Computed values

| Compound | Symmetry | Method | CBM effective mass [mₑ] |
|---|---|---|---|
| CdSb2 | Pna2_1 | PBE | 0.11 |